First-principles data

Within r2SCAN, Nb2CaCN2 [R-3m] is found to have a λ⟨ω²⟩ (r2SCAN, with any SOC correction) of 515 meV² and a logarithmic average phonon frequency ω_log in r2SCAN, including any spin-orbit correction of 32.8 meV.